With r2SCAN, we obtain for ScInSe₃ in #11 a mean electron effective mass of 0.25 electron masses.
With PBEsol, we obtain for RbSnInBr₄Cl₂ in #5 a mean electron effective mass of 0.92 electron masses.
With rVV10, we obtain for W4SeTe7 in Cm a mean electron effective mass of 0.57 electron masses.
With PBEsol, we obtain for Mg₂PtO₄ in #65 (remark: doubtful: two programs disagree under PBEsol) a mean electron effective mass of 0.75 electron masses.
Calculations on Li₂SrSiS₄ in #121 with r2SCAN yield a mean electron effective mass of 0.45 electron masses.
Calculations on Ag₂LiRhH₆ in #225 with r2SCAN+D3(BJ)-ATM yield a mean electron effective mass of 0.81 electron masses.
Calculations on KRbLaYTe2S2 in P2/m with EV93 yield a mean electron effective mass of 0.55 electron masses.
Calculations on TiSiC2 in P3m1 with r2SCAN (remark: doubtful) yield a mean electron effective mass of 0.27 electron masses.
Calculations on TaRuAs in #216 with r2SCAN+rVV10 (remark: doubtful) yield a mean electron effective mass of 0.31 electron masses.
Calculations on Ag₂InBSe₄ in #82 with mTASK yield a mean electron effective mass of 0.15 electron masses.
Calculations on BiSb₃STe₅ in #160 with r2SCAN+rVV10 yield a mean electron effective mass of 0.16 electron masses.
With PBEsol, we obtain for Au₂ZnSiSe₂S₂ in #5 a mean electron effective mass of 0.21 electron masses.
Calculations on RbLi₂SbBr₆ in #148 with PBEsol yield a mean electron effective mass of 0.72 electron masses.
Calculations on CaSc₂ZrO₆ in #148 with r2SCAN yield a mean electron effective mass of 1.59 electron masses.
With rev-vdW-DF2, we obtain for RbCu₃OSe in #156 a mean electron effective mass of 0.52 electron masses.
With r2SCAN+D3(BJ)-ATM, we obtain for ordered Sn₀.₅Si₀.₂₅Ge₀.₂₅O₂ in #119 a mean electron effective mass of 0.25 electron masses.
With PBEsol, we obtain for Al₅NP₄ in #82 (remark: doubtful) a mean electron effective mass of 0.30 electron masses.
Calculations on InSbS₄ in #10 with LDA (remark: doubtful: the gap is so narrow that the bands may be inverted) yield a mean electron effective mass of 0.59 electron masses.
With PBEsol, we obtain for Ca₂Ga₂O₅ in #69 a mean electron effective mass of 0.32 electron masses.
Calculations on KLiHgSe2 in I-4m2 with r2SCAN yield a mean electron effective mass of 0.16 electron masses.
Calculations on Cs₂AuI in #123 with r2SCAN yield a mean electron effective mass of 0.46 electron masses.
Calculations on ordered Cd₀.₇₅Mg₀.₂₅Se₀.₅Te₀.₅ in #156 with PBEsol yield a mean electron effective mass of 0.08 electron masses.
With WC, we obtain for ZnAlSbTe in R3m a mean electron effective mass of 0.09 electron masses.
Calculations on RbSnInBr₆ in #149 with r2SCAN yield a mean electron effective mass of 0.93 electron masses.